First-principles data

formula & case & functional & Q_Bader (mean, before modification) of surface Si that ends up bonded to 1 added F [e] & mean net atomic charge (Bader) after modification, surface Si with 1 added F neighbors [e] & average backbond length to Si before the modification for surface Si bound to 1 of the added F (intact backbonds only) [angstrom] & ⟨d(Si–Si)⟩ of the intact back bonds after modification for surface Si bonded to 1 of the added F atoms [angstrom] \\
\hline
H-passivated Si(111) (one H per top Si atom) in which 2.6 H/nm² have been swapped for F & in-plane supercell area: 1.15 nm2 & r²SCAN+rVV10 & 0.67 & 0.80 & 2.346 & 2.347 \\